Calculated properties

Sr2AgHfS5 [Cmc21] by DFT (r2SCAN) (remark: metallic, and in good metals electrons carry most of the heat) => bulk over shear modulus 2.13, longitudinal sound speed 4.09 km/s, transverse sound speed 2.20 km/s, mean sound speed 2.45 km/s, Debye temperature 256 K, minimum lattice thermal conductivity 0.58 W/(m K)